Within r²SCAN molecular dynamics, a recoiling Al atom in Al2O3 (corundum structure, bonded to 6 O, 190-atom cell at 0 K, kicked about 3° off [000-1], 61° from pointing at a bonded neighbour, on a line that passes 0.2 Å from the Al atom 3.8 Å ahead) (remark: this method missed its lab check in oxides) is found to have a minimum recoil energy to leave any persistent lattice defect of 15.0 eV.